With r2SCAN, we obtain for Ag4S3O3 in P1 (remark: without LO-TO splitting) a highest zone-center phonon frequency of 521 cm⁻¹.
Calculations on calcium magnesium selenide (CaMgSe2) in R-3m with PBEsol (remark: without LO-TO splitting) yield a highest zone-center phonon frequency of 286 cm⁻¹.
With PBEsol, we obtain for pyrochlore Lu2V2O7 in Fd-3m (uniaxial [110] strain of -1.2%) (remark: without LO-TO splitting) a highest zone-center phonon frequency of 666 cm⁻¹.
With PBEsol, we obtain for lanthanum silver sulfide (La5AgS8) in I-4 (remark: without LO-TO splitting) a highest zone-center phonon frequency of 284 cm⁻¹.
Calculations on ZnTl2SnSb4 in I-42m with r2SCAN (remark: without LO-TO splitting) yield a highest zone-center phonon frequency of 179 cm⁻¹.
With PET-OMAD-S (machine-learned potential), we obtain for B2NP in I-42d (remark: without LO-TO splitting) a highest zone-center phonon frequency of 925 cm⁻¹.
With HSE06, we obtain for SbRh3 in Pm-3m (+2.4% biaxial strain in the (001) plane, other dimensions held) (remark: without LO-TO splitting) a highest zone-center phonon frequency of 223 cm⁻¹.
With r2SCAN, we obtain for intermetallic Ir5Tl in Cmmm (using the Pt5Tl cell parameters) (remark: without LO-TO splitting) a highest zone-center phonon frequency of 168 cm⁻¹.